Simulation summary

- SnGeS₄ in I4̄, superlattice period 1 + 1: WC hole mass (harmonic mean over directions) 0.561 m_e
- Ba₂Sr₂AgAuO₄F₂ in Cm, superlattice period 2 + 2: HLE17 (remark: doubtful) hole mass (harmonic mean over directions) 6.288 m_e
- Rb₄CuAgP₂ in C2/m, superlattice period 1 + 1: PBEsol hole mass (harmonic mean over directions) 1.552 m_e
- La₂SeSF₂ in P4mm, superlattice period 1 + 1: PBEsol hole mass (harmonic mean over directions) 0.518 m_e
- ZnGa₂S₄ in P4̄2m: mBJ (remark: doubtful) hole mass (harmonic mean over directions) 0.729 m_e
- ScAlTe₃ in Imm2, superlattice period 1 + 1: mBJ (remark: doubtful) hole mass (harmonic mean over directions) 5.309 m_e
- LaAgCdP₂ in P3m1: WC hole mass (harmonic mean over directions) 0.226 m_e
- Sc₂AlGaN₄ in Pm, superlattice period 1 + 1: r2SCAN hole mass (harmonic mean over directions) 1.549 m_e, shear modulus (Hill average) 55.73 GPa, Young's modulus (Hill average) 150.0 GPa, highest zone-centre vibration of the computed cell 713.9 cm⁻¹, median energy of the optical transitions 6.734 eV, Poisson's ratio (Hill average) 0.346
- chalcopyrite ZnSnAs₂: r2SCAN hole mass (harmonic mean over directions) 0.061 m_e [experiment: hole mass 0.35 m_e]
- AgC₂N₃ in Cmcm: rev-vdW-DF2 (remark: doubtful: it relaxed to a cell whose proportions differ from the given one's by over 8%) hole mass (harmonic mean over directions) 1.352 m_e
- ZnSiAsP in I2₁2₁2₁, superlattice period 1 + 1: HLE17 hole mass (harmonic mean over directions) 0.331 m_e
- SrLiCuO₂ in Imma, superlattice period 1 + 1: r2SCAN hole mass (harmonic mean over directions) 0.855 m_e
- Sn₂Pb₂SSeTe₂ in R3̄m, superlattice period 4 + 4: r2SCAN (remark: doubtful) hole mass (harmonic mean over directions) 0.090 m_e
- Hg₂Mg₄S₂Te₃Se in Cm: optB88-vdW hole mass (harmonic mean over directions) 0.201 m_e
- ScInN2 in P-421m, 2 + 2 superlattice: PBEsol (remark: doubtful) hole mass (harmonic mean over directions) 1.740 m_e
- NaLiPbGeBr6 in R3: GAM hole mass (harmonic mean over directions) 0.686 m_e